Calculated properties

[PET-OMat-S (machine-learned potential)] I2 K1 (C2/m): volume = 51.0 Å³/atom
[GGA-PBEsol] Ag3 Cd1 (P-6m2): volume = 17.4 Å³/atom
[GGA-PBEsol] Ag1 Al6 Cu1 Ti4 (C2/m): volume = 15.3 Å³/atom
[r²SCAN+D3(BJ)] PbFCl-type lanthanum fluoride selenide (P4/nmm): volume = 20.4 Å³/atom